Computed values

C4CaO4 (space group I41/amd); HSE; calculated bandgap energy: 5.51 eV
AsGa3PSb (space group P3m1); HSEsol; calculated bandgap energy: 0.23 eV
CuInPbS3 (space group Ama2); HSE; calculated bandgap energy: 1.42 eV
AsCdCo2P (space group I4mm); HISS; calculated bandgap energy: 0.00 eV
BaC6Ta4 (space group P4/mmm); HSE; calculated bandgap energy: 0.00 eV
Hg2Mg5Se3Te4 (space group R3m); HSE; calculated bandgap energy: 1.25 eV
Cr2GeMo (space group Ama2); MS2; calculated bandgap energy: 0.00 eV
MoReSe4 (space group P21/m); DFT-LDA; calculated bandgap energy: 0.00 eV
Ca3ScAu4 (space group P4/mmm), -1.5% biaxial strain in the (001) plane; r²SCAN-L; calculated bandgap energy: 0.00 eV
C16H48Ge4Tl2P2 (space group P-1); BLYP+D3(BJ); calculated bandgap energy: 3.34 eV
C4H8N10O8 (space group P-1), +1.6% biaxial strain in the (010) plane; rVV10; calculated bandgap energy: 2.49 eV
Sn3SiO8 (space group I-42m); DD-RSH-CAM; calculated bandgap energy: 4.25 eV
Yb4P2O (space group I4/mmm); r²SCAN (remark: 4f levels left out); calculated bandgap energy: 1.28 eV
CaGeO3 wollastonite, +2.4% biaxial strain in the (001) plane; HSE12s; calculated bandgap energy: 5.52 eV
Co2Si (space group Fm-3m); r²SCAN+SOC; calculated bandgap energy: 0.00 eV; vs observed: Co2Si (Pnma): band gap 0 eV (metallic, no gap)
Cd2Pb2SeTe3 (space group Pmm2); HSE; calculated bandgap energy: 0.26 eV
O5PV (space group P4/nmm), started as P4/nmm; DSH; calculated bandgap energy: 4.30 eV
CuInO6Si2 (space group R3), +1% biaxial strain in the (0001) plane; GW (G0W0@r²SCAN); calculated bandgap energy: 2.07 eV
AlCl5H2 (space group P1); HSE06+D3; calculated bandgap energy: 6.86 eV
Co2In3MnS8 (space group R-3m); r²SCAN; calculated bandgap energy: 0.00 eV
S7SeSn2V2 (space group P3m1), at 1 GPa; DFT-LDA; calculated bandgap energy: 0.00 eV
Al2As2Ca (space group R-3m); DFT-LDA (remark: doubtful: the gap is so narrow that the bands may be crossed or inverted); calculated bandgap energy: 0.14 eV
C10H6O6 (space group C2/c), at 6 GPa; r²SCAN+D3(BJ); calculated bandgap energy: 2.12 eV
CrSe4Zn3 (space group P-43m), spins ferromagnetic; HSE; calculated bandgap energy: 0.00 eV
Al6MgSc (space group P4/mmm), +0.5% biaxial strain in the (001) plane; rev-vdW-DF2; calculated bandgap energy: 0.00 eV
AgYS2O8 (space group C2/m); r²SCAN0; calculated bandgap energy: 6.39 eV
N2PbSiSn4 (space group P2/m); HISS; calculated bandgap energy: 0.00 eV
AlPbSb (space group P-3m1); DFT-LDA; calculated bandgap energy: 0.00 eV
CuLa2Pd3Si4 (space group P-4m2); rMS-RPBEl; calculated bandgap energy: 0.00 eV
AgCdS4Sb (space group C2), I-4 order; HSE; calculated bandgap energy: 2.37 eV
I2O2Sr2Zn (space group C2/m); HSE; calculated bandgap energy: 4.57 eV
C20H8S2 (space group P21/c), at 6 GPa; DSH; calculated bandgap energy: 3.12 eV